## Tl3AgF6 (C2/m)
r²SCAN results
fluorine 2p occupation number per atom: 5.6
centre of gravity of the occupied F 2p states with respect to the top of the valence band: -3.73 eV

## ScHfAu2 (P4/mmm)
r²SCAN results
scandium 3d occupation number per atom: 1.8
EF-referenced center of mass of the occupied Sc 3d partial DOS: -2.59 eV
hafnium 5d occupation number per atom: 3.1
EF-referenced center of mass of the occupied Hf 5d partial DOS: -2.73 eV
gold 5d occupation number per atom: 9.5
EF-referenced center of mass of the occupied Au 5d partial DOS: -5.42 eV

## Y₂Ir₃PdSi₄ (P4̄m2, No. 115)
r²SCAN results
silicon 3p occupation number per atom: 2.8
EF-referenced center of mass of the occupied Si 3p partial DOS: -4.18 eV

## UGe₂ (Cmmm, No. 65)
r²SCAN results
germanium 4p occupation number per atom: 2.4
EF-referenced center of mass of the occupied Ge 4p partial DOS: -2.50 eV

## Ti3FeCu2Al3 (P-62m)
r²SCAN results
aluminum 3p occupation number per atom: 2.6
EF-referenced center of mass of the occupied Al 3p partial DOS: -3.12 eV

## Tl₂NbOCl₅ (I4mm, No. 107)
r2SCAN+rVV10 results
oxygen 2p occupation number per atom: 4.5
centre of gravity of the occupied O 2p states with respect to the top of the valence band: -2.56 eV
chlorine 3p occupation number per atom: 5.4
centre of gravity of the occupied Cl 3p states with respect to the top of the valence band: -1.77 eV

## MgAg₇Zn₄ (P1̄, No. 2)
r²SCAN results
silver 4d occupation number per atom: 9.9
EF-referenced center of mass of the occupied Ag 4d partial DOS: -5.24 eV
zinc 3d occupation number per atom: 10
EF-referenced center of mass of the occupied Zn 3d partial DOS: -7.72 eV

## C16H12N2S3 (P-1)
r2SCAN+rVV10 results
carbon 2p occupation number per atom: 2.8
centre of gravity of the occupied C 2p states with respect to the top of the valence band: -4.88 eV
hydrogen 1s occupation number per atom: 0.7
centre of gravity of the occupied H 1s states with respect to the top of the valence band: -5.69 eV
nitrogen 2p occupation number per atom: 3.6
centre of gravity of the occupied N 2p states with respect to the top of the valence band: -3.65 eV

## Sr₂Pt₆GeP (Pmmn, No. 59)
r²SCAN results
phosphorus 3p occupation number per atom: 3.6
EF-referenced center of mass of the occupied P 3p partial DOS: -5.30 eV

## L12 NiPd₃
r²SCAN results
nickel 3d occupation number per atom: 8.7
EF-referenced center of mass of the occupied Ni 3d partial DOS: -2.00 eV
palladium 4d occupation number per atom: 9.3
EF-referenced center of mass of the occupied Pd 4d partial DOS: -2.92 eV

## C10H18O4 (P-1)
r2SCAN+rVV10 results
carbon 2p occupation number per atom: 2.8
centre of gravity of the occupied C 2p states with respect to the top of the valence band: -4.15 eV
hydrogen 1s occupation number per atom: 0.7
centre of gravity of the occupied H 1s states with respect to the top of the valence band: -4.25 eV
oxygen 2p occupation number per atom: 4.4
centre of gravity of the occupied O 2p states with respect to the top of the valence band: -3.53 eV

## Ba₂CoReO₆ (Fm3̄m, No. 225)
r2SCAN+U results
barium 5p occupation number per atom: 5.9
centre of gravity of the occupied Ba 5p states with respect to the top of the valence band: -12.63 eV
cobalt 3d occupation number per atom: 7.2
centre of gravity of the occupied Co 3d states with respect to the top of the valence band: -4.36 eV
rhenium 5d occupation number per atom: 4.0
centre of gravity of the occupied Re 5d states with respect to the top of the valence band: -6.24 eV